formula & theory & remark & log10 of the high-pressure-limit rate constant in s⁻¹ at 200 °C & log10 of the high-pressure-limit rate constant in s⁻¹ at 300 °C & log10 of the high-pressure-limit rate constant in s⁻¹ at 400 °C \\
\hline
the gas-phase reaction GeCl3(OEt) → GeCl3(OH) + C2H4 & transition-state theory on PBE0-D3(BJ) & not checked against measurements & -13.0 & -8.2 & -4.9 \\
the gas-phase reaction SiH3(NHEt) → SiH3(NH2) + C2H4 & transition-state theory on ωB97M-V//PBE0-D3(BJ) & not checked against measurements & -19.8 & -14.0 & -10.0 \\
the gas-phase reaction TeH(NEtMe) → TeH(NHMe) + C2H4 & transition-state theory on ωB97M(2)//PBE0-D3(BJ) & not checked against measurements & -16.8 & -11.5 & -7.8 \\
gas-phase reaction GeH3(OiPr) → GeH4 + Me2CO & transition-state theory on PBE0-D3(BJ) & not checked against measurements & -14.6 & -9.8 & -6.4 \\
the gas-phase reaction SnH3(NHMe) → SnH4 + HN=CH2 & transition-state theory on CCSD(T)//PBE0-D3(BJ) & not checked against measurements & -18.0 & -12.6 & -8.8 \\
gas-phase reaction InH2(tBu) → InH + isobutane & transition-state theory on r2SCAN-D4//ωB97M-V & not checked against measurements & -4.1 & -1.0 & 1.2 \\
gas-phase reaction BiH2(OH) → BiH + H2O & transition-state theory on ωB97M(2)//PBE0-D3(BJ) & not checked against measurements; the products need a change of spin & -4.2 & -1.1 & 1.1 \\
the gas-phase reaction SbH2(OMe) → SbH + MeOH & transition-state theory on ωB97M(2)//PBE0-D3(BJ) & not checked against measurements; the products need a change of spin & -8.4 & -4.6 & -1.9 \\
gas-phase reaction WHF3 → WF2 + HF & transition-state theory on PBE0-D3(BJ) & not checked against measurements & -17.2 & -11.9 & -8.1 \\
gas-phase reaction HfCl3(NHiPr) → HfCl3(NH2) + propene & transition-state theory on PBE0-D3(BJ) & not checked against measurements & -17.6 & -12.0 & -8.1 \\
gas-phase reaction Ga(vinyl)3 → GaH(vinyl)2 + C2H2 & transition-state theory on PBE0-D3(BJ) & not checked against measurements & -10.9 & -6.5 & -3.4 \\
gas-phase reaction Ti(OtBu)4 → Ti(OH)(OtBu)3 + Me2C=CH2 & transition-state theory on PBE0-D3(BJ) & not checked against measurements & -11.1 & -6.7 & -3.6 \\
the gas-phase reaction IrHF2 → IrF + HF & transition-state theory on CCSD(T)//PBE0-D3(BJ) & not checked against measurements; the saddle lies below the separated products; spin-orbit coupling is treated only roughly; the program warned about an electronic state & -9.9 & -5.4 & -2.2 \\
gas-phase reaction Si(NEt2)4 → SiH(NEt2)3 + EtN=CHMe & transition-state theory on ωB97M-V//PBE0-D3(BJ) & not checked against measurements & -23.3 & -16.8 & -12.3 \\
gas-phase reaction AlH2(NEtMe) → AlH3 + MeN=CHMe & transition-state theory on r2SCAN-D4//PBE0-D3(BJ) & not checked against measurements; the saddle lies below the separated products & -1.4 & 1.4 & 3.2 \\
gas-phase reaction Cd(OtBu)2 → Cd(OH)(OtBu) + Me2C=CH2 & transition-state theory on r2SCAN-D4//PBE0-D3(BJ) & not checked against measurements & -10.9 & -6.5 & -3.4 \\